Calculated properties

## gas-phase ion-pair formation e⁻ + Rh(C5Me5) → Rh⁻ + C5Me5⁺ + e⁻
r²SCAN-D4//ωB97X-D3(BJ) results
remark: not checked against measurements; an atom's spin-orbit lowering may be too small
thermochemical threshold at 0 K: 8.50 eV

## dissociative ionization of gas-phase AsCl2Br by electron impact to give AsCl2⁺ + Br + 2e⁻
PBE0-D3(BJ)//ωB97X-D3(BJ) results
remark: not checked against measurements
thermochemical threshold at 0 K: 11.28 eV

## the gas-phase dissociative ionization e⁻ + SiI(NMe2)2 → Si(NMe2)2⁺ + I + 2 e⁻
r²SCAN-D4//ωB97X-D3(BJ) results
remark: not checked against measurements
thermochemical threshold at 0 K: 9.01 eV

## electron-impact fragmentation of Pd(PF3)2 gas into the positive ion Pd(PF3)⁺ and the negative ion PF3⁻
PBE0-D3(BJ)//ωB97X-D3(BJ) results
remark: not checked against measurements
thermochemical threshold at 0 K: 9.97 eV

## the gas-phase dissociative electron attachment e⁻ + TiCp(NH2)3 → TiCp(NH2)2 + NH2⁻
r²SCAN-D4//ωB97X-D3(BJ) results
remark: not checked against measurements
thermochemical threshold at 0 K: 2.71 eV

## the gas-phase dissociative ionization e⁻ + MeOH → CH2OH⁺ + H + 2 e⁻, parent molecule: methanol
CCSD(T)//ωB97X-D3(BJ) results
thermochemical threshold at 0 K: 11.58 eV

## dissociative electron ionisation of an isolated CF3 molecule giving neutral CF2, F⁺ and 2 outgoing electrons
CCSD(T)//ωB97X-D3(BJ) results
remark: not checked against measurements
thermochemical threshold at 0 K: 20.87 eV

## the gas-phase dissociative electron attachment e⁻ + GaCl2(OtBu) → GaCl(OtBu) + Cl⁻
ωB97M-V//ωB97X-D3(BJ) results
remark: not checked against measurements
thermochemical threshold at 0 K: 0.61 eV

## the gas-phase dissociative ionization e⁻ + GeCl(OMe) → Ge(OMe) + Cl⁺ + 2 e⁻
CCSD(T)//ωB97X-D3(BJ) results
remark: not checked against measurements
thermochemical threshold at 0 K: 17.17 eV

## gas-phase ion-pair formation e⁻ + c-C5HF7 → C5F7⁺ (SMILES FC1=[C]C(F)(F)C(F)(F)C1(F)F) (rearranged) + H⁻ + e⁻, parent molecule: 1,3,3,4,4,5,5-heptafluorocyclopentene
PBE0-D3(BJ)//ωB97X-D3(BJ) results
remark: not checked against measurements
thermochemical threshold at 0 K: 12.21 eV

## the gas-phase ion-pair formation e⁻ + Te(vinyl)Cl → Te(vinyl)⁺ + Cl⁻ + e⁻
CCSD(T)//ωB97X-D3(BJ) results
remark: not checked against measurements
thermochemical threshold at 0 K: 7.32 eV

## dissociative electron ionisation of an isolated TeOF3 molecule giving neutral TeOF2, F⁺ and 2 outgoing electrons
ωB97M-V//ωB97X-D3(BJ) results
remark: not checked against measurements
thermochemical threshold at 0 K: 19.36 eV

## gas-phase ion-pair formation e⁻ + MoMeF3 → MoMeF2⁺ + F⁻ + e⁻
ωB97M-V//ωB97X-D3(BJ) results
remark: not checked against measurements
thermochemical threshold at 0 K: 10.21 eV

## gas-phase dissociative electron attachment e⁻ + ZnMe(iBu) → ZnMe + iBu⁻
PBE0-D3(BJ)//ωB97X-D3(BJ) results
remark: not checked against measurements
thermochemical threshold at 0 K: 2.92 eV

## gas-phase ion-pair formation e⁻ + InH(OtBu) → In(OtBu)⁺ + H⁻ + e⁻
r²SCAN-D4//ωB97X-D3(BJ) results
remark: not checked against measurements
thermochemical threshold at 0 K: 8.41 eV

## gas-phase dissociative ionization e⁻ + GaCl3(PMe3) → GaCl3 + PMe3⁺ + 2 e⁻
ωB97M-V//ωB97X-D3(BJ) results
remark: not checked against measurements
thermochemical threshold at 0 K: 9.31 eV